Q: What does ωB97X-D3(BJ) give for the reaction of Sn(CH₃)₄ with CH₃CH₂OH to form Sn(CH₃CH₂O)(CH₃)₃ and CH₄ in the gas phase?
A: The R_Sn–C (reacting bond in reactant 1) is 2.14 Å, the MBO of the reacting Sn–C bond in reactant 1 is 1.02, the Sn Hirshfeld charge (first reactant) is 0.52 e, the length of the reacting H–O bond in the second reactant is 0.96 Å and the Mayer bond order in reactant 2 of the H–O bond involved in the reaction is 0.98.